Mn3CrGa2 (Amm2) / TPSS (remark: doubtful: it includes the strain energy of another functional's geometry) / excess enthalpy over a mechanical mixture of I4/mmm Mn2Ga and I4/mmm Cr2Ga: -15.90 meV atom⁻¹